First-principles data

At the optB86b-vdW on r²SCAN geometries level, Bi migration by the vacancy mechanism in NbB2 in P6/mmm (on Nb's site, paired with a vacancy of Nb) (remark: not checked against measurements; activation energies built on it missed their lab check) shows a barrier to migration parallel to the (001) plane of 5.75 eV, an Em (3D), upper bound of 7.68 eV and an energy of the highest solute–vacancy exchange transition state above the lowest-energy solute–vacancy pair of 2.04 eV. According to PBEsol on r²SCAN geometries, Ga_{i} diffusion in Ta4N5 in I4/m (remark: not checked against measurements; a lower path may be missing) has a migration barrier Em (∥ [001]) of 4.29 eV, an Em (3D), upper bound of 5.07 eV and a solution energy at the highest saddle point, relative to bulk Ga of 7.11 eV.